Computed values

| compound | system | method | remark | harmonic wavenumber [cm-1] |
|---|---|---|---|---|
| amorphous SiO2 with 4.1 OH per nm² | band of the bend of OH bonded to Hf and Si (mixed with the Si-O stretch of OH bonded to Si; one mode per cell) at the reacting site before the step O-H* + O-Hf(OMe)3* → (O)2Hf(OMe)2* + MeOH (earlier: Hf(OMe)4 monomer binds at O-H and loses OMe as MeOH), 1.5 nm² cell | r2SCAN+rVV10 | such values missed their lab check in r2SCAN+rVV10; one small patch, and a learned potential made the glass | 951 |